DFT results

With DFT-r2SCAN, we obtain for Ga₄P₃Sb in Amm2 a transverse speed of sound in a polycrystal of 3.267 km/s and an elastic Debye temperature of 383.2 K.
Calculations on Co₃S₄ in Fd3̄m (biaxial ε_∥ = +2.25%, (001) plane) with DFT-PBE yield a calculated band gap of 0.00 eV.
With SevenNet-l3i5 (machine-learned potential), we obtain for Mn₂CoNi in P2/m a lowest optical phonon at the zone centre (negative if imaginary) of 101.6 cm⁻¹.
Calculations on HfSSe in P2/m (-3% biaxial strain in the (100) plane) with DFT (LDA) yield an energy relative to the unstrained cell of 21.77 meV/atom and a mean in-plane stress, positive in tension of -4.928 GPa.